Calculated properties

[r2SCAN+rVV10] Ag/Cu(111) (single adatom, B step, triangular microfacet) (remark: this method missed its lab check on metal adatoms): step-foot adsorption energy, E_ads = E(slab+atom) − E(slab) − E(atom) = -3.270 eV